DFT-r2SCAN predicts that AsO6Tl2V (space group No. 26) has a mean atomic volume of 16.7 Å³ per atom.
DFT-HSE06 gives Sr2MgOsO6 (space group I4/m) a theoretical direct band gap of 0.98 eV and a theoretical density of 6.61 g/cm³.